DFT results

Crystal & System & Method & Remark & Result \\
\hline
clean W(110) & reaction [C4H9S]* + MoO2Cl2 → Cl* + [C4H9S]MoO2Cl at a full inhibitor layer of butanethiol (bound by BuSH → C4H9S* + ½ H2; 6.1 per nm²), less one molecule per cell,, surface cell area 1.48 nm² & rev-vdW-DF2//r2SCAN+rVV10 & not checked against measurements; the reference layer relaxed to a lower form & reaction energy (from the separated reactants to the separated products) 0.85 eV \\
clean Cu(111) & reaction RuCpEt(CO)2 → Ru(C5H5)Et(CO)* + CO* (RuCpEt(CO)2 = dicarbonyl(cyclopentadienyl)(ethyl)ruthenium) at a full inhibitor layer of butanethiol (bound by BuSH → C4H9S* + ½ H2; 6.1 per nm²), less one molecule per cell,, surface cell area 1.48 nm² & rev-vdW-DF2//r2SCAN+rVV10 & not checked against measurements & transition-state energy (relative to the separated reactants) 2.72 eV; activation barrier (from the adsorbed state) 3.18 eV; shift of the transition-state energy by the inhibitor (inhibited less uninhibited surface, each at its best site) 2.89 eV; reaction energy (from the separated reactants to the adsorbed products) 2.52 eV \\